Simulation summary

At the PBEsol level, TaCu$_2$ in Fmmm (remark: doubtful: it relaxed to a cell whose proportions differ from the given one's by over 8%) shows a formation energy of 0.10 eV per atom.